At the DFT-PBEsol level, HfIn2Al [I-4m2] shows a volume of 20 Å³/atom.